First-principles data

A nearest-neighbor Al_Hf–F_O pair in ordered Hf0.5Zr0.5O2 (Pc, #7) (polar orthorhombic phase, Hf and Zr in alternate (001) planes, charge -1, spin 1/2, on the O site with 2 Hf and 1 Zr at a mean 2.11 Å, about C1 symmetry, nucleus: Zr with 7 O at 2.07 to 2.26 Å, 3.52 Å from the atom with the most spin) was studied in r2SCAN on HSE06 geometries (remark: hardly checked against measurements for such a metal; the orbital term is left out, and may be large; the isotropic part lacks core polarization; in a test radical the isotropic part was over 25% off the all-electron value), where its ⁹¹Zr dipolar hyperfine term T (A∥ = a_iso + 2T) equals 1.36 MHz.
Within LAK on r2SCAN geometries, an O atom (bonded to 1 In, 1 Ga and 1 Zn; 4.00 Å from the defect) at interstitial H (charge +1; as a hydroxyl; nearest metals Zn at 2.2 Å, Zn at 2.6 Å, Ga at 2.7 Å, Ga at 2.8 Å and In at 2.9 Å) in amorphous In-Ga-Zn oxide (In:Ga:Zn = 1:2:1) (remark: such values missed their lab check; a learned potential made the glass) is found to have a ¹⁷O quadrupole coupling constant (C_Q) of 2.99 MHz.
[Sn(C2H3O2)(OH)3(H2O)2](aq) + C2H4O2(aq) = [Sn(C2H3O2)2(OH)2(H2O)2](aq) + H2O (ligand, in any protonation state: acetate) was studied in ωB97M-V/SMD//B3LYP-D4 with 12 explicit outer waters (remark: not checked against measurements, and ωB97M-V/SMD's mean absolute error on binding constants is 2.5 log units), where its log10 equilibrium constant (25 °C) equals 0.6 and its standard molar Gibbs energy of reaction at 25 °C equals -3.2 kJ mol⁻¹.
Within rev-vdW-DF2, the reaction OH* → H* + O* on Rh(111) precovered with 9.9 O per nm² (1.01 nm² cell) (remark: not checked against measurements; the layer rearranges into a higher form than its reference, and a lower one may exist; the search may have missed a lower arrangement of the layer) is found to have a reaction energy with each species adsorbed separately of 0.52 eV.
the reaction Ir(acac)(CO)2* + O* → Ir(CO)2* + CH3C(O)2CHC(CH3)O* on Ir(111) precovered with 7.4 O per nm² (1.61 nm² cell, acac: acetylacetonate) was studied in rev-vdW-DF2 (remark: the barrier may be far too high, as the path may not begin at the reactant's lowest pose; the barrier may be too low, as DFT didn't follow the whole path; DFT didn't follow the whole path), where its iridium-oxygen distance in the activated complex (bond being broken) equals 2.33 Å, its C–O distance in the transition state, forming bond equals 1.42 Å, its rigid-slab imaginary frequency at the first-order saddle point, given as a positive number equals 46 cm^-1, its net adsorbate charge at the transition state from Bader analysis equals -0.86 e and its ZPE correction to the forward barrier equals -0.06 eV.
Within DFT-r2SCAN, an In atom (bonded to 6 O; 2.59 Å from the defect) at interstitial H (charge -1; as a hydroxyl; nearest metals In at 2.6 Å, In at 2.6 Å, In at 2.6 Å, Ga at 2.7 Å and Zn at 2.9 Å) in amorphous phase of In-Ga-Zn-O with 5:1:6 cation stoichiometry (remark: not checked against measurements; a learned potential made the glass; it may ionize in a larger cell; metals trap two of the electrons, and in HSE06 such forms are almost never as stable as charge +1; includes a lasting rearrangement of the glass; without the cell's charged background, about 0.2 eV higher per unit of positive charge; with the core hole its sign may differ) is found to have an initial-state In 1s binding energy relative to the average for indium in the defect-free film of 0.05 eV and a change in the atom's initial-state In 1s binding energy on introducing the defect of 0.02 eV.
Within ωB97M-V//ωB97X-D3(BJ), gaseous Sb(SiMe3)Cl (name: chloro(trimethylsilyl)antimony) (remark: not checked against measurements) is found to have an EA_ad of 1.78 eV.
Within RPBE, the Mo (bcc) grain boundary (Σ3, twist, (110) plane) with As solute (one solute atom per 0.84 nm²) (remark: only its sign in r2SCAN was checked against measurements) is found to have a Δ(2γ_int) per solute atom in the Rice-Wang model, solute in the as-cleaved position (negative = embrittling) of -1.83 eV.
Hf on Ge's site in α-quartz GeO2 (P3121) (charge +1, spin 1/2, about C1 symmetry, nucleus: Hf with 4 O at 1.90 to 2.11 Å, part of the defect, 2.11 Å from the atom with the most spin) was studied in DD-PBE0 on HSE06 geometries (remark: the isotropic part lacks core polarization), where its A_iso(¹⁷⁷Hf) equals -30.7 MHz and its dipolar ¹⁷⁷Hf hyperfine coupling constant T (A∥ = a_iso + 2T) equals -1.32 MHz.
The ligand transfer F* + GaCl3 → Cl* + GaFCl2, which hands Cl to a top Al atom (originally bonded to 3 O and 3 F) on fluorinated α-Al2O3 (0001) surface with an F coverage of 15.3 nm⁻² (1.37 nm² cell) was studied in rev-vdW-DF2//r2SCAN+rVV10 (remark: r2SCAN+rVV10 missed its lab check on barriers; a surface atom is also pulled from its site), where its intrinsic activation energy (relative to the adsorbed reactant) equals 2.00 eV, its apparent activation barrier relative to the separated reactants equals 1.68 eV and its reverse activation barrier relative to the adsorbed products equals 0.12 eV.
A C atom (in C6H8Ir; bonded to 2 H and 2 C; one of 2 alike) of the adsorbed product of the step O-H* + Ir(MeCp)(chd) → O-Ir(chd)* + MeCpH (chd = 1,3-cyclohexadiene) on low-cristobalite SiO2 (101) facet terminated by single silanols at 4.9/nm² (coverage 0.61 per nm²) was studied in PBEsol ΔSCF on r2SCAN+rVV10 geometries (remark: not checked against measurements; the product may have lower forms), where its core-level C 1s binding-energy shift (relative to C bonded to 2 H and 2 C in gaseous Ir(MeCp)(chd)) equals 0.43 eV.
Within DFT-r2SCAN, ZrN (Fm-3m, #225) (in shear on (111) along [1-10], other stresses relaxed) is found to have a stored elastic energy under 1.4% shear deformation of 1.3 meV per atom, a stored elastic energy under 3.5% shear deformation of 7.9 meV per atom, a stored elastic energy under 7% shear deformation of 31.7 meV per atom, a stored elastic energy under 10.5% shear deformation of 71.0 meV per atom, a stored elastic energy under 14% shear deformation of 123.9 meV per atom and a stored elastic energy under 17.5% shear deformation of 187.5 meV per atom.
An O atom (bonded to 1 In and 3 Zn; 2.49 Å from the defect) at an O vacancy with one H 3.0 Å away (charge -1; as H on metal; the missing O was bonded to 1 In and 3 Zn; the metals nearest to the vacant site are Zn at 1.4 Å, Zn at 1.5 Å, In at 2.1 Å, Zn at 2.5 Å and Zn at 3.2 Å) in amorphous In-Zn oxide (In:Zn = 1:3) was studied in DFT-r2SCAN (remark: not checked against measurements; a learned potential made the glass; it may ionize in a larger cell; metals trap two of the electrons, and in HSE06 such forms are almost never as stable as charge +1; without the cell's charged background, about 0.2 eV higher per unit of positive charge; with the core hole its sign may differ), where its initial-state O 1s binding energy relative to the average for oxygen in the defect-free film equals 0.09 eV and its change in the atom's initial-state O 1s binding energy on introducing the defect equals -0.36 eV.
Within DD-PBE0 on HSE06 geometries, the point defect Tc_C in C (Fd-3m, #227) (charge +1, spin 1, about Td symmetry, nucleus: C with 4 C at 1.53 to 1.55 Å, 4.39 Å from the atom with the most spin, mean of 12 alike) is found to have a ¹³C isotropic hyperfine parameter a_iso of 0.25 MHz, a ¹³C anisotropic hyperfine parameter b (A∥ = a + 2b) of 0.22 MHz and a spin density integrated over the atom's Voronoi cell of 0.000 electrons.
An ordered monolayer of the thiol C11H24S (R-SH → RS* + H*, R = undecyl, H* on a surface anion) on clean rutile TiO2 (110) surface was studied in BEEF-vdW on rev-vdW-DF2 geometries (remark: not checked against measurements; sensitive to the slab's thickness; a small difference, which magnifies errors; at one density or more, protons moved, so the layer isn't quite the equation's product), where its differential reaction energy per molecule from 2.61 to 3.49 molecules/nm² (negative = favorable) equals -0.3 eV.
Within r2SCAN on rescaled PBEsol geometries, a freestanding nanowire (growth direction [110], diameter 1.74 nm) of CoAl (Pm-3m, #221) (84 atoms per repeat, as Al42Co42) is found to have a g(EF), electronic density of states per atom at the Fermi level of 0.318 states/(eV atom).
Within r2SCAN+rVV10, an orthorhombic (Pca2_1) Hf0.5Zr0.5O2(001) ferroelectric capacitor with Ta-terminated TaN(111) electrodes at zero bias (8 cation planes thick, ordered alloy, rock-salt TaN strained to fit the film, abrupt single-domain model, polarization counted from cubic fluorite, with 1/2 F added for each outermost cation at its top interface) (remark: not checked against measurements; an electrode reconstructed; such voltages were far off in lab checks, mostly with the wrong sign) is found to have a built-in potential at zero displacement field (top minus bottom electron barrier) of -0.32 V.
An ordered monolayer of the carboxylic acid C13H10O2 (R-COOH → RCOO* + H*, R = biphenyl-4-yl, H* on a surface anion) on wurtzite ZnO, clean (10-10) surface (2.98 molecules per nm², 1 per cell) was studied in rev-vdW-DF2 (remark: this kind of calculation missed its lab check; such changes were mostly too negative), where its ΔΦ (vacuum level shift, no band bending) equals -1.11 eV.
A Ga atom (bonded to 5 O; to 6 O without the defect; 2.34 Å from the defect) at an O vacancy holding one H (charge -1; as H on metal; the missing O was bonded to 2 In, 1 Ga and 1 Zn; nearest metals In at 1.8 Å, Zn at 1.9 Å, Ga at 2.3 Å, In at 2.6 Å and Zn at 3.0 Å) in amorphous InGaZnO4 was studied in LAK on r2SCAN geometries (remark: such values missed their lab check; a learned potential made the glass; it may ionize in a larger cell; metals trap two of the electrons, and in HSE06 such forms are almost never as stable as charge +1), where its ⁷¹Ga quadrupolar coupling constant C_Q equals 22.5 MHz.
Within DFT-PBEsol, the band of the twist of NH2 bonded to Hf and Si (mixed with the rock of NH2 bonded to Hf and Si; the 3rd highest in wavenumber of 3 such; one mode per cell) at the reacting site after the step N-H* + HfBr4 → N-HfBr3* + HBr on (0001)-oriented β-Si3N4 with 6.0 NH2 and 6.0 NH surface species per nm² (1.5 nm² cell) (remark: not checked against measurements; the product may have lower forms; less sure, as it couples to atoms that were held) is found to have an infrared intensity I⊥ (per cell, field perpendicular to the surface plane) of 14 km/mol.
gaseous HfH3Cl (name: chlorotrihydridohafnium) was studied in G0W0@ωB97X-D3(BJ)//ωB97X-D3(BJ) (remark: not checked against measurements), where its binding energy of the occupied level numbered 1 from the HOMO, degenerate sets counted once equals 11.3 eV, its binding energy of the occupied level numbered 2 from the HOMO, degenerate sets counted once equals 12.3 eV, its binding energy of the occupied level numbered 3 from the HOMO, degenerate sets counted once equals 12.7 eV, its binding energy of the occupied level numbered 4 from the HOMO, degenerate sets counted once equals 13.8 eV and its binding energy of the occupied level numbered 5 from the HOMO, degenerate sets counted once equals 25.0 eV.
an added Ni atom in a-ZrSiO4 (charge +2, mean over cells) was studied in DD-PBE0 on r2SCAN geometries (remark: not checked against measurements; a learned potential made the glass), where its diffusion barrier for 10 Å of travel starting at the global-minimum site equals 2.01 eV.
Within ωB97M-V/SMD//B3LYP-D4, the 1st intermediate of aq. Si-O cleavage by H3PO4 (Si(OH)2F-OSi(OH)3, cluster model for SiO2) (no further explicit waters, etchant at 1 mol/L, associative path; at this point: adduct) is found to have a Si-O Wiberg bond order (bond to the leaving group) of 0.67, an IAO-derived charge of the silicon center of 1.95 e and an IAO partial charge of the leaving oxygen atom of -1.02 e.
Within DFT-r2SCAN, a nearest-neighbor Si_Hf–Y_Hf pair in HfO2 (Pca2_1, #29) (in its lowest form at each charge) (remark: the pair may not be bound; not checked against measurements) is found to have an E(−/3−) - E_VBM of 4.44 eV, a pressure coefficient of the energy separation from the VBM up to the (-1/-3) level of 21 meV/GPa and a ∂(E_CBM − ε(-1/-3))/∂P of -9 meV/GPa.